Calculated properties

Q: What does r2SCAN meta-GGA give for SrCaInTaO6 (Pc)?
A: The bulk modulus is 162 GPa.

Q: What does r2SCAN meta-GGA give for TiW3C4 (R3m)?
A: The bulk modulus is 364 GPa.

Q: What does r2SCAN meta-GGA give for W2AlB2 (Cmmm)?
A: The bulk modulus is 274 GPa.

Q: What does r2SCAN meta-GGA give for GeTa2O6 (Cc)?
A: The bulk modulus is 123 GPa.